Calculated properties

- P21/c HfO$_2$ with 6.25% of the cations replaced by Lu, charge-balanced by O vacancies at 1.56% site concentration, on a (111) polar-phase template at -2% epitaxial strain, in its own energetically favored orientation, one Hf$_{30}$Lu$_2$O$_{63}$ quasirandom configuration: r2SCAN+rVV10 (remark: the monoclinic phase is strongly distorted) average Bader charge of Lu 2.21 e, average Bader charge of Hf 2.72 e, average Bader charge of O -1.37 e